Hf3Pb (Cmcm, No. 63) by r²SCAN → softest optical mode frequency at q = 0 (negative if unstable) 58.76 1/cm
InGaAl2Sb4 (P-42m) by PBEsol → C13 37.75 GPa, C33 74.10 GPa, C44 34.37 GPa, Poisson's ratio (Voigt–Reuss–Hill average) 0.273, hardness (Vickers, empirical estimate) 4.068 GPa, longitudinal acoustic velocity (polycrystalline average) 4.165 km/s
rock salt burnt lime, -3% biaxial strain in the (111) plane by PET-OMAD-S (machine-learned potential) → energy difference ΔE with respect to the unstrained lattice 18.75 meV per atom, half-trace of the in-plane stress tensor (compression negative) -7.725 GPa
C15 Laves phase TaV2, -1% uniaxial strain along [110] by HISS → softest optical mode frequency at q = 0 (negative if unstable) -86.13 1/cm